[PET-OMat-S (machine-learned potential)] V-Al compound V5Al [C2/m, monoclinic]: energy of formation = -0.09 eV per atom
[MACE-MPA-0 (machine-learned potential)] Sc-Ni compound ScNi5 [P6/mmm, hexagonal]: energy of formation = -0.28 eV per atom
[optB86b-vdW] SbSO [I4/mmm, tetragonal] (remark: doubtful: it includes the strain energy of another functional's geometry): energy of formation = -0.90 eV per atom
[r2SCAN] MnFePdNi9 [P4mm] (remark: doubtful: it includes the strain energy of another functional's geometry): energy of formation = -0.09 eV per atom
[PET-MAD-S 1.6+D3(BJ) (machine-learned potential)] lithium gallium selenide LiGaSe2 [I-42d, tetragonal]: energy of formation = -1.07 eV per atom
[PET-MAD-S 1.6 (machine-learned potential)] titanium ruthenium germanide TiRu4Ge3 [Pmmm, orthorhombic]: energy of formation = -0.43 eV per atom
[RPA@PBEsol] Fe-In compound Fe2In [P-3m1, trigonal] (remark: doubtful: it includes the strain energy of another functional's geometry): energy of formation = 0.10 eV per atom
[r2SCAN+rVV10] IrZrTe4 [P2/m]: energy of formation = -0.58 eV per atom
[PBEsol] AlSiSb [P-3m1]: energy of formation = 0.11 eV per atom
[HSE06] Cu2SnSe2Te [Imm2] (remark: doubtful: it includes the strain energy of another functional's geometry): energy of formation = -0.34 eV per atom
[PBEsol] chromium telluride Cr2Te [Cmcm, orthorhombic] (remark: doubtful): energy of formation = 0.28 eV per atom
[PBEsol] Sc-Co-Ga compound ScCoGa5 [P4/mmm, tetragonal]: energy of formation = -0.50 eV per atom
[PET-OMat-S (machine-learned potential)] Hf-Ti-Co-In compound HfTiCoIn [P4mm, tetragonal]: energy of formation = -0.23 eV per atom
[PBEsol] Ca-Rh-Sn compound CaRh3Sn2 [P6/mmm, hexagonal]: energy of formation = -0.54 eV per atom
[LDA] ordered Ti0.75Zr0.25S2 [R-3m, rhombohedral] (remark: doubtful: it includes the strain energy of another functional's geometry): energy of formation = -1.60 eV per atom
[HSE06] Al2B2P3Sb [R3m] (remark: doubtful: it includes the strain energy of another functional's geometry): energy of formation = -0.23 eV per atom
[SevenNet-0 (machine-learned potential)] Pt-Ni-Co-Ru compound Pt2Ni2CoRu3 [I4mm, tetragonal]: energy of formation = 0.12 eV per atom
[r2SCAN] MnNi3S4 [P-43m]: energy of formation = -0.55 eV per atom
[PET-OMat-S (machine-learned potential)] ordered Ba2.5Sr1.5CaZn [I4mm, tetragonal], I4mm order with 53% unlike pairs: energy of formation = -0.05 eV per atom
[OFR2] ZnSiSe [P3m1, trigonal]: energy of formation = 0.06 eV per atom
[WC] lanthanum vanadium selenide LaVSe4 [I4_1/a, tetragonal]: energy of formation = -1.00 eV per atom
[PET-OMat-S (machine-learned potential)] Mn-Ni-Pd compound Mn2NiPd [P4/nmm, tetragonal] (remark: not the ground state): energy of formation = -0.06 eV per atom
[PBEsol] Au2CdSiTe4 [I-42m]: energy of formation = -0.07 eV per atom
[SevenNet-0 (machine-learned potential)] CuSF [C2/m, monoclinic] (remark: doubtful: it includes the strain energy of another functional's geometry): energy of formation = -0.61 eV per atom